Calculated properties

OH-terminated α-cristobalite SiO₂(101), 4.9 single SiOH/nm², reaction O-SiMe2(NMe2)* + H → O-SiMe2(NMeCH2)* + H2 (hydrogen abstraction by a radical; following O-H* + SiMe2(NMe2)2 → O-SiMe2(NMe2)* + HNMe2; the grafted Si is bonded to one O of the surface), 1.63 nm² supercell | ωB97M-V//r2SCAN+rVV10 (remark: not checked against measurements) | reactant adsorption energy (negative if bound): 0.13 eV | reaction energy after desorption of the gaseous product, relative to the separated reactants: -0.35 eV | energy of reaction from isolated reactants to adsorbed products, before any product desorbs: -0.38 eV | desorption energy of the gaseous product: 0.03 eV
Si(100)-(2×1), with one H on each dimer atom, etch step (*O)(*Si)(*SiH)SiF + HF(g) → (*O)(*SiH)SiF2 + *SiH (HF breaking the Si-Si back bond; O inserted in one of its back bonds), 1.18 nm² cell | RPBE//r2SCAN+rVV10 (remark: not checked against measurements) | reactant adsorption energy before reaction (negative means binding): -0.08 eV | E(product) − E(separated reactants): -1.01 eV